Calculated properties

FeGa3N3O9Zn8(010) surface (P1) by r²SCAN → surface formation energy 1.13 J m-2